Computed values

Calculations on Mn3GaN [Pm-3m] (spins ferromagnetic) with DFT (LDA) yield a magnetization M of 0.54 μB/atom.

Calculations on MnFeCoNi5 [Pmmm] with DFT-PBEsol yield a magnetization M of 1.27 μB/atom.

Calculations on Sr3Ni10O17 [C2/m] with PBE+U yield a magnetization M of 0.12 μB/atom.

Calculations on GaFe3O6 [R3] with r2SCAN+rVV10 yield a magnetization M of 0.50 μB/atom.